{"compound": "As in Ga32In4N36", "method": "VASP (PBE)", "trap energy ET − EV [eV]": 0.06179, "barrier to non-radiative hole capture [eV]": 0.0179, "emission energy [eV]": 2.57, "radiative capture coefficient Cn [10⁻¹³ cm³/s]": 9.11}
{"compound": "Sr in GaN", "method": "VASP (PBE)", "trap energy ET − EV [eV]": 0.6567, "barrier to non-radiative hole capture [eV]": 0.122, "DLTS T_max [K]": 305, "radiative capture coefficient Cn [10⁻¹³ cm³/s]": 0.532}
{"compound": "mercury in a 700 nm film of Ga19In17N36 with a doping density of 1×10^17 cm^-3", "method": "HSE06 with charge correction, band edges from PBE+U corrected to HSE06", "trap energy ET − EV [eV]": 0.7621}